Calculated properties

Q: What does r2SCAN give for the (116) surface of Y3PtAg2 [P4/mmm]?
A: The work function is 3.17 eV.

When InAs (phase not stated) is measured, the work function is 4.5 eV (2e+17 carriers per cm³, 4 K, electron field emission).
Q: What does r2SCAN give for the B1 InAs (210) surface?
A: The work function is 4.59 eV.

Q: What does r2SCAN give for the (100) surface of Nb3WMo6 [P21/m]?
A: The work function is 3.57 eV.

Q: What does r2SCAN+rVV10 give for the (201) surface of Sc3Ir5Si2 [P4/mbm]?
A: The work function is 3.98 eV.

Task: estimate the r2SCAN result for the rhombohedral YB (0001) surface [#166].
Answer: work function 3.72 eV

Task: estimate the r2SCAN result for the L21 PrAu2In (211) surface.
Answer: work function 3.63 eV

Task: estimate the r2SCAN result for the orthorhombic Sc2Pt (010) surface [#62].
Answer: work function 3.47 eV

Q: What does r2SCAN give for the monoclinic Th3RuTe2 (131) surface [#12]?
A: The work function is 3.33 eV.

Q: What does r2SCAN+rVV10 give for the rhombohedral Sn3Te4 (0001) surface [#166]?
A: The work function is 4.98 eV.

Q: What does r2SCAN+rVV10 give for the orthorhombic CaRhIn (210) surface [#62]?
A: The work function is 3.68 eV.

Q: What does r2SCAN give for the hexagonal Zr3GeN2 (10-10) surface [#194]?
A: The work function is 2.96 eV.

Task: estimate the r2SCAN result for the (001) surface of TiNb2B4 [Immm].
Answer: work function 4.04 eV

Task: estimate the r2SCAN+rVV10 result for the orthorhombic Sc3GeS2 (103) surface [#71].
Answer: work function 3.46 eV

Task: estimate the r2SCAN result for the (104) surface of FeCo4Ga3 [P4/mmm].
Answer: work function 4.70 eV

Q: What does r2SCAN give for the (111) surface of PbSn3 [P-4m2]?
A: The work function is 4.18 eV.

Task: estimate the r2SCAN result for the tetragonal ZrCuGe2 (001) surface [#129].
Answer: work function 4.88 eV